| compound | case | functional | remark | stable charge with the Fermi level at the VBM of orthorhombic Hf0.5Zr0.5O2 [e] | stable charge with the Fermi level at the CBM of orthorhombic Hf0.5Zr0.5O2 [e] |
|---|---|---|---|---|---|
| O-vacancy defect near the Hf0.5Zr0.5O2(100) (orthorhombic)/Al2O3 (amorphous) interface | 0.7 Å from interface 1 in a-Al2O3, coordinated by 2 Al and 1 Hf | TASK | one site in one model; shallow levels aren't counted; a lower structure may be missing | 2 | 0.00 |
| Si-on-Hf substitution near the interface between an orthorhombic Hf0.5Zr0.5O2(100) overlayer and amorphous SiO2 | depth 4.5 Å in o-Hf0.5Zr0.5O2 (from interface 1), 7-fold O-coordinated site | r²SCAN | one site in one model; shallow levels aren't counted | 0.00 | -2 |